Computed values

gas-phase dissociative ionization e⁻ + AlMe2(acac) → AlMe(acac)⁺ + CH3 + 2 e⁻, acac: acetylacetonato
functional: ωB97M-V//ωB97X-D3(BJ)
remark: not checked against measurements
thermochemical threshold energy at 0 K: 8.62 eV

gas-phase dissociative electron attachment e⁻ + RhCp(NH3) → Rh(NH3) + Cp⁻
functional: PBE0-D3(BJ)//ωB97X-D3(BJ)
remark: not checked against measurements
thermochemical threshold energy at 0 K: 1.63 eV

the gas-phase dissociative ionization e⁻ + SiH2(NEtMe) → SiH2⁺ + NEtMe + 2 e⁻
functional: B2GP-PLYP-D3(BJ)//ωB97X-D3(BJ)
remark: not checked against measurements
thermochemical threshold energy at 0 K: 11.92 eV

gas-phase electron-impact dissociative ionization e + Ir(CO)(NH3) → Ir(NH3)⁺ + CO + 2e
functional: B2GP-PLYP-D3(BJ)//ωB97X-D3(BJ)
remark: not checked against measurements
thermochemical threshold energy at 0 K: 10.61 eV

dissociative ionization of gaseous GeH2Br2 into GeHBr2 + H⁺ + 2 e⁻ by electron impact
functional: PBE0-D3(BJ)//ωB97X-D3(BJ)
remark: not checked against measurements
thermochemical threshold energy at 0 K: 16.82 eV

gas-phase dissociative electron attachment e⁻ + Ru(CO)(CNMe) → Ru(CO) + CNMe⁻ (as loosely held pieces), CNMe: methyl isocyanide
functional: r²SCAN-D4//ωB97X-D3(BJ)
remark: not checked against measurements; a ground state's spin is unsure
thermochemical threshold energy at 0 K: 2.16 eV

gas-phase dissociative ionization e⁻ + nHexNH2 → CH3CH2CH2CH2CH2 + CH2NH2⁺ + 2 e⁻, parent molecule: hexylamine
functional: r²SCAN-D4//ωB97X-D3(BJ)
thermochemical threshold energy at 0 K: 9.53 eV

gas-phase dissociative ionization e⁻ + Ir(acac)(CO)2 → Ir(acac)(CO)⁺ + CO + 2 e⁻, acac: acetylacetonato
functional: PBE0-D3(BJ)//ωB97X-D3(BJ)
remark: not checked against measurements
thermochemical threshold energy at 0 K: 10.53 eV

gas-phase ion-pair formation e⁻ + n-C3F7I → CF3CF2CFI⁺ + F⁻ + e⁻, parent molecule: heptafluoro-1-iodopropane
functional: ωB97M-V//ωB97X-D3(BJ)
remark: not checked against measurements
thermochemical threshold energy at 0 K: 10.03 eV

the gas-phase dissociative ionization e⁻ + RuH2(CO) → RuH2⁺ (rearranged) + CO + 2 e⁻
functional: r²SCAN-D4//ωB97X-D3(BJ)
remark: not checked against measurements
thermochemical threshold energy at 0 K: 10.52 eV

the gas-phase dissociative ionization e⁻ + AlMe2(OSiH3) → AlMe(OSiH3)⁺ + CH3 + 2 e⁻
functional: PBE0-D3(BJ)//ωB97X-D3(BJ)
remark: not checked against measurements
thermochemical threshold energy at 0 K: 10.01 eV

gas-phase reaction e + MnI(CO)5 → CO⁺ + MnI(CO)4 + 2e
functional: PBE0-D3(BJ)//ωB97X-D3(BJ)
remark: not checked against measurements
thermochemical threshold energy at 0 K: 15.34 eV

electron-attachment-induced cleavage of vapor-phase InHF2 into neutral InF2 and the atomic hydrogen anion
functional: PBE0-D3(BJ)//ωB97X-D3(BJ)
remark: not checked against measurements
thermochemical threshold energy at 0 K: 2.19 eV

gas-phase dissociative electron attachment e⁻ + TiCpF3 → TiF3⁻ + Cp
functional: ωB97M-V//ωB97X-D3(BJ)
remark: not checked against measurements
thermochemical threshold energy at 0 K: 1.92 eV

dissociative electron attachment to gas-phase SF4Br yielding SF3Br⁻ + F
functional: B2GP-PLYP-D3(BJ)//ωB97X-D3(BJ)
remark: not checked against measurements; a species has a lower, rearranged form; the neutral has a lower form
thermochemical threshold energy at 0 K: -1.11 eV

the gas-phase dissociative electron attachment e⁻ + HfMeF2 → HfF2⁻ + CH3
functional: PBE0-D3(BJ)//ωB97X-D3(BJ)
remark: not checked against measurements
thermochemical threshold energy at 0 K: 2.25 eV